DFT results

B2GP-PLYP-D3(BJ)//ωB97X-D3(BJ) run on gas-phase dissociative ionization e⁻ + WCp(CO)(NO) → W(CO)(NO) + Cp⁺ + 2 e⁻ (remark: not checked against measurements; the double hybrid and the other functionals disagree; a ground state's spin is unsure; spin-contaminated) finished: thermochemical threshold at 0 K = 14.14 eV